[transition-state theory on r²SCAN+rVV10 with PBEsol's prefactor] isolated Cr(ads) at step B (triangular microfacet) of Hf(0001) (remark: this method missed its lab check on barriers; the slab's magnetism may be an artefact): hop frequency per pathway for crossing the descending step at 25 °C = 1.3e-07 s⁻¹, hop frequency per pathway for crossing the descending step at 100 °C = 0.00097 s⁻¹, hop frequency per pathway for crossing the descending step at 250 °C = 25 s⁻¹, hop frequency per pathway for crossing the descending step at 400 °C = 7200 s⁻¹
[r2SCAN] β-Si3N4, H_{i}–Al_{Si} complex, total magnetization (μB): 1 for q = -1, 0 for q = -2 (remark: one charge is never the lowest (negative U); it has rearranged away from the named sites; the pair isn't bound at some charges; one vibration describes it poorly; such values missed their lab check): Huang-Rhys parameter for charge state -1, from the relaxed geometry of charge state -2 = 34, effective phonon energy at charge -1, -1/-2 configuration coordinate = 52 meV, Huang-Rhys parameter for charge state -2, from the relaxed geometry of charge state -1 = 16, effective phonon energy at charge -2, -1/-2 configuration coordinate = 101 meV, emission linewidth at 0 K for electron capture by the -1 charge state = 0.46 eV
[HSE06 on r²SCAN+rVV10 geometries] layered hexagonal (held flat) AlN with Mg on 25% of the cation sites and Zr on 25% of the cation sites, with the dopants filling adjacent basal planes in turn, relaxed lattice, Al24Mg12Zr12N48 simulation cell (remark: not checked against measurements): E − Ewz = 15.8 meV per formula unit
[HSE06] Ni_W–V_Se complex in free-standing monolayer 2H-WSe2 (remark: a hybrid suits the metal reservoir poorly; not checked against measurements): formation energy when neutral (from fcc Ni, bcc W and solid Se) = 4.94 eV
[rev-vdW-DF2] unmodified ZrO2(001) in the monoclinic phase, ordered monolayer of C6H6O (R-OH → RO* + H*, R = phenyl, H* on a surface anion), 2.48 molecules per square nanometre, with 2 in the computational cell (remark: this kind of calculation missed its lab check; such changes were mostly too negative; the surface may rebuild to a lower form): work function shift relative to the uncoated surface, from the vacuum potential step in the absence of band bending = -0.56 eV
[RPBE//rev-vdW-DF2] the reaction Al(N(CH3)2)3* → Al(N(CH3)2)2* + N(CH3)2* on Al-terminated θ-CuAl2(001) precovered with 2.2 acac per nm², 1.83 nm² cell, acac: acetylacetonate (remark: the layer has a lower arrangement that the search missed; the surface itself rearranges; the layer rearranges into a higher form than its reference, and a lower one may exist): Ea,app (from the gas-phase reactant) = 2.93 eV, TS energy shift, covered minus clean surface, gas-referenced = 3.41 eV
[PBEsol on rescaled r²SCAN geometries] WC in P-6m2, cleavage on the (01-12) plane, WC-type structure, with a stepped cut in a cell of 5.79 × 5.82 Å (remark: not checked against measurements; may be of another magnetic state): relaxed cleavage energy (sum over both faces, most stable structure found in r2SCAN) = 8.49 J/m^2
[r2SCAN] cubic Ru in Fm-3m, under uniaxial strain perpendicular to (100), in-plane lattice parameters fixed (remark: run without spin, though a magnetic state lies lower at the highest stress): stiffness of the softest long-wavelength acoustic mode at a tensile strain of 6% = 110.8 GPa
[HSE06 on r²SCAN geometries] amorphous In-Zn oxide (In:Zn = 1:2), Zn atom (bonded to 5 O; 2.69 Å from the defect) at interstitial H (charge -1; as H on metal; nearest metals Zn at 1.7 Å, Zn at 1.7 Å, Zn at 2.6 Å, Zn at 2.7 Å and Zn at 2.9 Å) (remark: such values missed their lab check; a learned potential made the glass; usually not the lowest form at this charge; includes a lasting rearrangement of the glass): C_Q (e²qQ/h) of ⁶⁷Zn = -27.4 MHz
[RPBE on rescaled rev-vdW-DF2 geometries] inward diffusion of Cl at the Si/Ti-terminated C54-TiSi2(131) surface, axes a < b < c, 1.4 Cl atoms/nm², from its most stable site on the surface to that 2.15 to 4.3 Å deep (remark: not checked against measurements; the saddle leads to a state with a displaced host atom): effective barrier for the overall process, ZPE not included = 6.69 eV
[HSE06] SiO2 on Si0.5Ge0.5(001) strained to the silicon lattice, Si dangling bond (backed by two Si and one Ge, a centre of the Pb family) with added F near the interface, 0.9 Å deep in Si0.5Ge0.5, measured from interface 1 (remark: one site in one model; one charge is only metastable; a lower structure may be missing; the passivant doesn't stay bonded at the defect; the defect moves or rebonds away from this site; its rebonding leaves an atom further out short of a bond; this method missed its lab check): 0/-1 trap level above the Si0.5Ge0.5 valence band edge = 2.30 eV
[TASK on r²SCAN geometries] InAlP2 (P-4m2) with 1.56% of the P sites occupied by Te (3.4×10²⁰ cm⁻³), ordered alloy, neutral dopants in a periodic supercell, undoped r2SCAN lattice parameters, without SOC (remark: not checked against measurements; the sampled k-points may miss some valleys): EF − EC = 0.038 eV
[ωB97M-V//ωB97X-D3(BJ)] the gas-phase dissociation CoCp(CO)(CNMe)⁺ → CoCp(CNMe) + CO⁺, CNMe: methyl isocyanide (remark: not checked against measurements; the double hybrid and the other functionals disagree): 0 K dissociation energy = 9.37 eV
[HSE06 on r²SCAN geometries] amorphous In-Ga-Zn oxide (In:Ga:Zn = 1:2:1), Zn atom (neighbours O at 1.95, 1.99, 2.13 and 2.28 Å; H at 1.69 Å; nearest metal Ga at 2.79 Å; 1.69 Å from the defect) at interstitial H (charge -1; as H on metal; nearest metals Zn at 1.7 Å, Ga at 1.9 Å, Zn at 2.4 Å, Ga at 2.5 Å and In at 3.4 Å) (remark: such values missed their lab check; a learned potential made the glass; usually not the lowest form at this charge): C_Q (e²qQ/h) of ⁶⁷Zn = 20.4 MHz, quadrupolar asymmetry = 0.72
[HISS] Si vacancy with N in place of C beside it near the interface of SiO2 on the polar faces of 4H-SiC, 3.2 Å deep in 4H-SiC, interface 1, Si-face (0001) 4H-SiC/SiO2 (remark: one site in one model; a broken-symmetry spin state; the same calculation in HSE06 missed its lab check): defect level (0/-1) above EV of 4H-SiC = 1.83 eV
[PBEsol ΔSCF on r²SCAN+rVV10 geometries] α-cristobalite SiO2(101) with 4.9 single silanols per nm², surface O atom (bonded to Si, and to V of the adsorbate; 0.3 Å below the adsorbate-free surface's top heavy atom) beside the adsorbed product of the step O-VO(OiPr)2* + H → O-VO(OiPr)* + iPrOH (earlier: VO(OiPr)3 binds at O-H and loses OiPr as iPrOH), coverage 0.61 per nm² (remark: its lab check passed, but had no case like this; the product may have lower forms): binding energy Eb of the oxygen 1s level with respect to the vacuum level of the surface without adsorbates (calibrated to one measured line) = 536.50 eV, ΔEB(O 1s) relative to the substrate line = -1.45 eV
[optB88-vdW on rev-vdW-DF2 geometries] unfunctionalized RuAl(110), ordered monolayer of C6H6O (R-OH → RO* + ½ H2, R = phenyl), 3.99 molecules per square nanometre, with 2 in the computational cell (remark: this kind of calculation missed its lab check; r2SCAN+rVV10's magnetism here may be an artefact; such changes were mostly too negative; noisy by about 0.05 eV): Φ_coated − Φ_uncoated = -1.23 eV
[r2SCAN] cubic Y2O3 in Ia-3, Si diffusing interstitially, path: the lowest for long-range travel, charge 0 (remark: a rival form or path lies close; not checked against measurements): ΔVm (> 0 if the migration barrier rises under compression) = 1.4 Å3, biaxial strain sensitivity of the activation energy for migration, (001) plane, tension positive, signed minimum over orientations = -94 meV/%, highest slope of migration energy vs. tensile biaxial strain in the (001) plane among hop orientations = 59 meV/%, lowest (signed) strain coefficient of the migration energy among orientations, under uniaxial tension along [110] = -72 meV/%, max. dE_m/dε over orientations (uniaxial stress ∥ [110], tensile ε > 0) = 49 meV/%
[ωB97X-D3(BJ)] gaseous Sn(CH3C(O)O)Cl3: μ_tot = 4.32 D
[ωB97M-V/C-PCM//B3LYP-D4] breaking of the Sc-N bond in a cluster model of ScN, Sc(OH)F(H2O)-NHSc(OH)2(H2O), on reaction with F⁻ in the aqueous phase, 3 additional explicit water molecules, 1 M etchant, pathway in which the metal first binds the incoming group (remark: this method missed its lab check; the metal has fewer neighbors than in many solids, so may react far more easily than its film; the metal may hold too few waters; ωB97M-V's barriers on metals are below measured ones; forms with a further bridge, which can be much lower, were left out): Gibbs free energy of activation ΔG‡ at 25 °C for the greatest climb from the reactants or any previously reached minimum = 52.0 kJ mol⁻¹, log10(k_Eyring/s⁻¹) per bond at 25 °C with 1 mol/L etchant = 3.7
[r2SCAN] amorphous oxide of In and Zn in the atomic ratio 1:1, Zn atom (bonded to 4 O; 2.35 Å from the defect) at an O vacancy (charge +2; the missing O was bonded to 2 In and 2 Zn; nearest metals In at 2.1 Å, In at 2.2 Å, Zn at 2.4 Å, Zn at 2.7 Å and Zn at 3.3 Å) (remark: such values missed their lab check; a learned potential made the glass): C_Q (e²qQ/h) of ⁶⁷Zn = -20.3 MHz, quadrupolar asymmetry = 0.77
[optB88-vdW//rev-vdW-DF2] SiCl3OH adsorbed on Si-terminated tetragonal WSi2(112) precovered with 12.9 O per nm², 1.24 nm² cell (remark: the same calculation in rev-vdW-DF2 missed its lab check on clean surfaces; the surface itself rearranges; it may split as it lands; may include a further rebuilding of the surface): E_ads (negative if bound) = -1.26 eV
[r2SCAN] Mn substituting for Sc at the coincidence interface of Al3Sc(111) with Ru(0001), one solute atom per 0.87 nm², matched at 3:13 surface cells, rotated by 16.1°, Ru strained by 2.7% and 2.7% (remark: this method missed its lab check; an idealized interface, with no sites tried inside the Ru; the conductor would break within itself first): Rice-Wang ΔW_sep per solute, solute retained on the cleaved Ru surface (< 0 embrittling) = 1.54 eV, segregation-induced change in ideal work of fracture per unit area, solute ending up on the Ru fracture surface = 0.28 J/m^2
[HSE06] monoclinic As2Se3, Cr_{i} (remark: a lower state may be missing; a further charge may be stable; this method missed its lab check): most positive stable charge state = 2 e, lowest charge state that is stable = -2 e
[r²SCAN+rVV10 on rev-vdW-DF2 geometries] bare Al(111) surface, ordered monolayer of the sulfonic acid C12H26O3S (R-SO3H → RSO3* + ½ H2, R = dodecyl), 3.63 molecules per square nanometre, with 1 in the computational cell (remark: this kind of calculation missed its lab check; such changes were mostly too negative; a thicker slab binds a little more weakly): Φ_coated − Φ_uncoated = -1.18 eV
[PBEsol] interstitial H in a heterostructure of amorphous ZrO2 between TiN(001) electrodes carrying 5.2 extra O per square nanometre, 2.7 Å deep in the electrode from interface 1, areal density 8.6×10¹³ cm⁻² (remark: one site in one model; its own relaxation would lower it; not checked against measurements): formation energy at the Fermi energy of the electrode, using the H2 molecule as the chemical potential reference = 2.03 eV
[r²SCAN+rVV10 with PBEsol's Born charges and ε∞] perovskite SrZrO3 supercell of 8 formula units with 1 Sr replaced by La and another 1 by Na, most stable configuration found, fully relaxed, Pm symmetry, pseudocubic a ≤ b ≤ c, clamped single-domain values at 0 K (remark: not checked against measurements; the cell is polar, so this may be a frozen ferroelectric's response): large-signal permittivity along a over ±1 MV/cm = 33.8, P_ind at 1 MV/cm along the less polarizable of +a and −a = 2.86 μC/cm2, Wst (1 MV/cm, E ∥ a, stiffer sense) = 1.42 J/cm³
[optB88-vdW on rev-vdW-DF2 geometries] bare Nb(110) surface, ordered monolayer of the phosphonic acid C12H27O3P (R-PO(OH)2 → RPO3H* + ½ H2, R = dodecyl) (remark: not checked against measurements; a small difference, which magnifies errors): reaction energy ΔEr per molecule inserted into the monolayer (from 3.72 to 4.34 molecules/nm², negative if downhill) = -4.1 eV, reaction energy ΔEr per molecule inserted into the monolayer (from 4.34 to 5.21 molecules/nm², negative if downhill) = -4.4 eV
[PBEsol with a finer k-mesh on r²SCAN+rVV10 geometries] (001)-oriented ferroelectric PbTiO3 film (P4mm) sandwiched between short-circuited ruthenium-terminated RuAl(001) electrodes, 16 cation planes thick, TiO2 bottom and PbO top terminations, RuAl electrodes in the CsCl structure coherently strained to the film, atomically sharp monodomain model (remark: not checked against measurements; the electrode is strained by up to 8.0%; an energy is sensitive to spin): energy per unit area for upward polarization relative to downward = 0.41 J/m^2
[RPBE//rev-vdW-DF2] reaction AlH3(N(CH3)3)* → AlH2(N(CH3)3)* + H* on Al/Ni-terminated NiAl(110) precovered with 2.4 dmap per nm², 1.64 nm² cell, dmap: 1-dimethylamino-2-propoxide (remark: the layer has a lower arrangement that the search missed; the clean surface's cell may differ in width): TS energy shift, covered minus clean surface, gas-referenced = 0.04 eV
[RPBE] adsorbed Pt monomer on compressively strained Cu(100) (3%, biaxial) (remark: not checked against measurements): activation energy for adatom hopping along the easiest direction = 0.820 eV, adatom–surface atom exchange barrier, Eex = 0.851 eV
[r2SCAN] Sn atom dissolved interstitially in amorphous Ni60Nb40, relaxed from the largest voids, site-averaged (remark: a learned potential made the glass): Bader charge of Sn at the saddle point of the lowest-barrier hop = -0.02 e, VB(Sn) at the TS of the lowest-Ea hop = 18.1 Å3, magnetic moment of Sn at the saddle point of the jump with the lowest migration barrier = 0 μB, dNN(Sn) at the saddle point of the lowest-barrier hop = 2.43 Å